First-principles data

Formula, Space group, Case, Method, Remark, Electron band mass [m₀]
carbon diselenide, P4_2/mnm, -, r2SCAN+D3(BJ), doubtful, 1.13
HfZrPt2AlBi, I-4, -2% uniaxial strain along [001], r²SCAN, -, 0.70
SO2, Aea2, at 1.5 GPa, r²SCAN, -, 2.29
chalcopyrite cadmium silicon diphosphide, -, "(001) biaxial strain, ε = +0.75%", HSE, -, 0.33
yttrium oxide iodide, R-3m, "(0001) biaxial strain, ε = -2.4%", r2SCAN+D3(BJ), -, 1.23
MgCd2SSe2, Cm, -, GGA-PBEsol, -, 0.13
La2PbHfO6 (lanthanum lead hafnium oxide), R3, -, GGA-PBEsol, -, 2.00
zircon-type ytterbium orthoarsenate, -, -, r²SCAN, -, 0.44